{"compound": "TiAl", "space_group": "P4/mmm", "system": "brittle cleavage parallel to the (101) crystallographic plane, L1₀ structure", "method": "r2SCAN", "remark": "this method missed its lab check; r2SCAN probably overstates the clean faces' magnetism; leaves out plastic flow and lattice trapping", "minimum Griffith mode-I fracture toughness over crack-front directions [MPa m^0.5]": 0.91, "highest mode-I Griffith critical stress intensity K_G among all crack-front directions [MPa m^0.5]": 0.98}
{"compound": "MoC", "space_group": "P-6m2", "system": "brittle cleavage parallel to the (0001) crystallographic plane, WC prototype", "method": "r2SCAN", "remark": "this method missed its lab check; leaves out plastic flow and lattice trapping", "mode I Griffith fracture toughness [MPa m^0.5]": 2.26}
{"compound": "Rh", "space_group": "Fm-3m", "system": "cleavage on the (211) plane", "method": "r2SCAN", "remark": "this method missed its lab check; r2SCAN probably overstates the clean faces' magnetism; leaves out plastic flow and lattice trapping", "minimum Griffith mode-I fracture toughness over crack-front directions [MPa m^0.5]": 1.52, "highest mode-I Griffith critical stress intensity K_G among all crack-front directions [MPa m^0.5]": 1.55}
{"compound": "Pb", "space_group": "Fm-3m", "system": "brittle cleavage parallel to the (110) crystallographic plane", "method": "r2SCAN", "remark": "this method missed its lab check; leaves out plastic flow and lattice trapping", "minimum Griffith mode-I fracture toughness over crack-front directions [MPa m^0.5]": 0.147, "highest mode-I Griffith critical stress intensity K_G among all crack-front directions [MPa m^0.5]": 0.165}